DFT results

According to SCAN+rVV10, a two-dimensional (2D) nanosheet of Sn4Se3Te (in-plane strain: +0.75%, biaxial) has an ionization potential of 4.6 eV.
At the hybrid DFT (HSE06) level, rhombohedral Sc3FeS6 (R-3, #148) (AFM, alternating (0001) planes) shows a total magnetic moment per atom of 0.1 μB per atom.